Computed values

| formula | symmetry | system | functional | remark | Voronoi atomic spin population ρ [electrons] |
|---|---|---|---|---|---|
| hexagonal lanthana | P-3m1, No. 164 | defect pair of a missing lanthanum atom and a hafnium atom occupying a lanthanum lattice site, charge -1, spin 1/2, about C1 symmetry, nucleus: La with 7 O at 2.35 to 2.77 Å, 2.5 Å from the atom with the most spin | PBEsol on HSE06 geometries | this charge is never the stable one; not fully relaxed | 0.014 |
| diamond cubic silicon | Fd-3m, No. 227 | defect pair of a substitutional tellurium impurity and a substitutional indium impurity, charge 0, spin 1/2, about C3v symmetry, nucleus: Si with 4 Si at 2.36 Å, 4.27 Å from the atom with the most spin, mean of 3 alike | DD-PBE0 on HSE06 geometries | the cell is far too small for this state | 0.003 |